Computed values

- LaMnN2 (Pmmn): r²SCAN V/N 13.4 Å³ per atom
- orthorhombic GeTa3Te6 (Pnma): r2SCAN+rVV10 V/N 26.5 Å³ per atom
- monoclinic Hf4C3 (hafnium carbide) (C2/c): r²SCAN V/N 14.3 Å³ per atom
- GaSb24As7S48 (Cm): r2SCAN+D4 V/N 24.6 Å³ per atom